Computed values

With DFT (r2SCAN), we obtain for gold replacing silver in intermetallic Ca2AgIn in Fm-3m (1 out of 8) a lattice constant a of 7.528 Å, a mean distance from the doped site to its 8 nearest neighbours of 3.211 Å and a change in volume per atom of -0.441 %. With DFT (r2SCAN), we obtain for Si substituting for Al (next to 9 Al and 3 Co) in CoCu2Al2 in R3m (1 in 14) a lattice constant a of 2.680 Å, a lattice constant c of 30.79 Å, a mean distance from the doped site to its 12 nearest neighbours of 2.645 Å and a change in volume per atom of -0.625 %. Calculations on magnesium replacing tin in intermetallic BaAg2GaSn in P4/nmm (12.5% Mg doping) with DFT (r2SCAN) yield a lattice constant a of 4.768 Å, a lattice constant c of 11.00 Å, a mean distance from the doped site to its 4 nearest neighbours of 2.903 Å and a change in volume per atom of -0.622 %. With DFT (r2SCAN), we obtain for nickel replacing platinum in intermetallic Sc4RhPt2Pd in R-3m (1 out of 8) a lattice constant a of 4.609 Å, a lattice constant c of 22.59 Å, a mean distance from the doped site to its 8 nearest neighbours of 2.791 Å and a change in volume per atom of -0.660 %. Calculations on InAl3P3As in Cm with DFT (r2SCAN) yield a lattice constant a of 13.21 Å, a lattice constant b of 3.979 Å and a lattice constant c of 6.895 Å. Calculations on a substitutional manganese dopant (site 1 of 2) in germanium-III (1 out of 48) with DFT (r2SCAN) yield a lattice constant a of 5.958 Å, a lattice constant c of 7.102 Å, a mean distance from the doped site to its 4 nearest neighbours of 2.517 Å and a change in volume per atom of 0.124 %. Calculations on zirconium replacing yttrium (site 1 of 2) in lanthanum yttrium lutetium oxide (LaY2LuO6) in R3 (1 out of 6) with DFT-PBEsol yield a lattice constant a of 5.813 Å, a lattice constant c of 14.88 Å, a mean distance from the doped site to its 6 nearest neighbours of 2.166 Å and a change in volume per atom of -0.728 %. Calculations on Ba substituting for Sr in SrSnS2 in Cm (25% Ba) with DFT (r2SCAN) yield a lattice constant a of 6.060 Å, a lattice constant b of 5.993 Å, a lattice constant c of 6.062 Å, a mean distance from the doped site to its 6 nearest neighbours of 3.123 Å and a change in volume per atom of 1.935 %.